Calculated properties

- UCuBi2(100) surface in P4/nmm, no. 129, 6.8-Å-thick slab: HSE06 (remark: not the ground state) calculated band gap 0.00 eV
- Hf2Ir2Co2ZnIn in P-4m2, no. 115: PBEsol magnetic moment 0.13 μB/atom
- Sc3Ir2Ga4 in C2/m, (110) surface, 7.8 Å film: PET-MAD-S 1.6 (machine-learned potential) surface energy 1.70 J/m2
- TiMo3(010) surface in Cmmm, no. 65, 4.5-Å-thick slab: r²SCAN+SOC (remark: doubtful) density of states within about 0.2 eV of the Fermi level 1.201 states/eV per atom
- MnS2 in Pm, no. 6, point defect S(i)⁰, supercell of 24 atoms, under manganese-rich conditions: MACE-MPA-0 (machine-learned potential) (remark: doubtful: it includes the strain energy of another functional's geometry) formation energy 2.17 eV
- SrAuAs in I41md, (110) surface, 4.6 Å film: r²SCAN surface energy 0.67 J/m2
- Zn4S2SeTe in Pmm2, no. 25, point defect Se(Te)⁰, 32-atom host supercell, chemical potentials taken from the elemental phases: HSE06 (remark: doubtful: it includes the strain energy of another functional's geometry) formation energy -0.78 eV
- Ba2CaMg3 in P4/mmm, no. 123: rMGGAC density of states within about 0.4 eV of the Fermi level 0.880 states/eV per atom
- Ta2Co3Si in P63/mmc: MACE-MPA-0 (machine-learned potential) volume 12.8 Å³/atom
- C15 TiCo2, point defect Ir(Co), 1/16 substitution: r²SCAN+rVV10 substitution energy -0.73 eV
- Mg2Zn3S4Se in Cm, neutral S vacancy (site 3 of 4), 30-atom cell, from the pure elements: r²SCAN+rVV10 formation energy 4.27 eV
- CuAl2AsSe2 in I-4m2, no. 119, point defect Bi(Se), 1/10 substitution: GW (G0W0@r²SCAN) (remark: doubtful) calculated widest gap near the Fermi level 0.567 eV
- PtTeS4 in P-1: rVV10 bulk modulus 35 GPa
- LiNbRhIn in F-43m, no. 216: LDA (remark: doubtful) hole mass (harmonic mean over directions) 0.282 m_e
- RbHgBiBr6 in P312: HSE06 volume 40.2 Å³/atom
- Hf5BN4 in I4/m, no. 87: PET-MAD-S 1.6 (machine-learned potential) elastic constant C44 130.2 GPa, Poisson's ratio (Hill average) 0.201, longitudinal speed of sound in a polycrystal 5.696 km/s, transverse speed of sound in a polycrystal 3.486 km/s, elastic Debye temperature 499.0 K
- VIr8Ni2(100) surface in C2/m, no. 12, 19.5-Å-thick slab: MS1 (remark: doubtful: it includes the strain energy of another functional's geometry) surface energy 2.87 J/m2
- Fe2CoGe in F-43m, no. 216, point defect Cd(Ge), 1/8 substitution: PBEsol largest spin moment on one atom 2.674 μB
- Pt7Ni2(11-20) surface in P-31m, no. 162, 9.4-Å-thick slab: HSE06 magnetic moment 0.57 μB/atom
- IrAsTe in P2_13, no. 198: PBEsol volume 19.5 Å³/atom
- Ta4AuC3 in P6_3/mmc, no. 194, point defect In(Au), doped with 16.7% indium: r²SCAN density of states within about 0.4 eV of the Fermi level 0.353 states/eV per atom
- ScPS4, point defect V(S)⁰ (site 4 of 4) in a sheet, periodic cell with 36 atoms: N12-SX calculated widest gap near the Fermi level 2.622 eV, calculated gap between filled and empty levels 2.622 eV
- Hf3AlN in Cmcm, W substituting for Hf (15-fold site), 1 in 18: r²SCAN substitution energy 1.66 eV
- Ti3SnC in P4/mbm: PET-MAD-S 1.6 (machine-learned potential) (remark: doubtful) lowest optical phonon at the zone centre (negative if imaginary) 168.1 cm⁻¹